DFT results

## Ca4HgCl8 [C2/m]
HSE06 results
calculated electronic band gap: 4.50 eV

## La2SbSe5 [Pbam]
HSE06 results
calculated electronic band gap: 0.00 eV